orthorhombic LuPbNaO4 (Pmc2_1) | r²SCAN | net spin moment: 0.0 μB per atom
hexagonal Co3Sc3Ge2Si (P-62m) | r²SCAN | average volume per atom: 15 Å^3/atom
monoclinic YBaLiSe3 (P2_1/m) | DD-RSH-CAM with spin-orbit coupling | calculated DD-RSH-CAM direct–fundamental gap difference Eg,dir − Eg: 0.00 eV
monoclinic Fe6Ba2O11 (C2/m) | r²SCAN+U | net spin moment: 0.0 μB per atom